At the PBEsol+DMFT level, MnPt2Co3 (space group C2/m) (-0.75% uniaxial strain along [010]) shows a largest long-lived d-shell local moment in the paramagnetic state of 3.217 Bohr magnetons and a maximum equal-time d-shell moment of 3.474 Bohr magnetons.

According to PBEsol+DMFT, BaMn2PSb (space group I4mm) (lattice fixed to that of BaMn2PAs) has a largest long-lived d-shell local moment in the paramagnetic state of 1.809 Bohr magnetons and a maximum equal-time d-shell moment of 2.545 Bohr magnetons.

At the PBEsol+DMFT level, RuAl2 (space group I4/mmm) shows a largest long-lived d-shell local moment in the paramagnetic state of 0.042 Bohr magnetons, a maximum equal-time d-shell moment of 1.383 Bohr magnetons and an effective mass enhancement of 1.093.

According to PBEsol+DMFT, CaNiN (space group P4/mmm) has a largest long-lived d-shell local moment in the paramagnetic state of 0.162 Bohr magnetons, a maximum equal-time d-shell moment of 1.024 Bohr magnetons and an effective mass enhancement of 1.476.

According to PBEsol+DMFT, TaMoAsP (space group Imm2) has a largest long-lived d-shell local moment in the paramagnetic state of 0.079 Bohr magnetons, a maximum equal-time d-shell moment of 1.736 Bohr magnetons and an effective mass enhancement of 1.052.

At the PBEsol+DMFT level, Fe13Ga3 (space group Amm2) (at p = 10 GPa) shows a largest long-lived d-shell local moment in the paramagnetic state of 2.199 Bohr magnetons and a maximum equal-time d-shell moment of 2.527 Bohr magnetons.

At the PBEsol+DMFT level, BaSrNiSbO6 (space group F-43m) ((001) biaxial strain, ε_∥ = +2%, ε_⊥ = 0) shows a largest long-lived d-shell local moment in the paramagnetic state of 0.744 Bohr magnetons, a maximum equal-time d-shell moment of 1.418 Bohr magnetons and an effective mass enhancement of 2.652.

According to PBEsol+DMFT, rhombohedral BFO (under +3.6% shear between [1-100] and [11-20]) has a largest long-lived d-shell local moment in the paramagnetic state of 4.686 Bohr magnetons and a maximum equal-time d-shell moment of 4.714 Bohr magnetons.

At the PBEsol+DMFT level, Ba2RuNbO6 (space group P4/mmm) (P4/mmm order with 33% unlike pairs) shows a largest long-lived d-shell local moment in the paramagnetic state of 0.551 Bohr magnetons, a maximum equal-time d-shell moment of 1.368 Bohr magnetons and an effective mass enhancement of 1.749.

According to PBEsol+DMFT, MgV2O5 (space group Cmcm) (at p = 6 GPa) has a largest long-lived d-shell local moment in the paramagnetic state of 1.011 Bohr magnetons and a maximum equal-time d-shell moment of 1.592 Bohr magnetons.

According to PBEsol+DMFT, Ag2CoNiAl4 (space group P4mm) has a largest long-lived d-shell local moment in the paramagnetic state of 0.321 Bohr magnetons, a maximum equal-time d-shell moment of 1.339 Bohr magnetons and an effective mass enhancement of 1.435.

At the PBEsol+DMFT level, Ta2V3Rh (space group R-3m) shows a largest long-lived d-shell local moment in the paramagnetic state of 0.237 Bohr magnetons, a maximum equal-time d-shell moment of 1.871 Bohr magnetons and an effective mass enhancement of 1.200.

According to PBEsol+DMFT, Ca4Rh2Au2CN (space group I4/mmm) has a largest long-lived d-shell local moment in the paramagnetic state of 0.026 Bohr magnetons, a maximum equal-time d-shell moment of 1.192 Bohr magnetons and an effective mass enhancement of 1.025.

According to PBEsol+DMFT, CoPd4Ni2Cu (space group P4mm) has a largest long-lived d-shell local moment in the paramagnetic state of 1.848 Bohr magnetons and a maximum equal-time d-shell moment of 1.979 Bohr magnetons.

According to PBEsol+DMFT, Fe2CoPt8 (space group C2/m) has a largest long-lived d-shell local moment in the paramagnetic state of 2.758 Bohr magnetons and a maximum equal-time d-shell moment of 2.940 Bohr magnetons.

At the PBEsol+DMFT level, B19 TiAu (under uniaxial strain of -1.5% in the [010] direction) shows a largest long-lived d-shell local moment in the paramagnetic state of 0.571 Bohr magnetons, a maximum equal-time d-shell moment of 1.740 Bohr magnetons and an effective mass enhancement of 1.608.